Computed values

- In₄Ga₂As₅Sb (P2), zinc-on-indium substitution, 1 in every 8 substituted: HSE06 computed largest energy gap near the Fermi level 0.403 eV, computed gap between the highest occupied and lowest unoccupied levels 0.000 eV
- CuTa2O6 (Immm), Ag substituting for Cu (site 2 of 2), 1 in 4: HSE06 (remark: doubtful) computed largest energy gap near the Fermi level 1.683 eV [experiment: undoped CuTa2O6 (phase not stated): band gap = 2.4 eV (approximate)]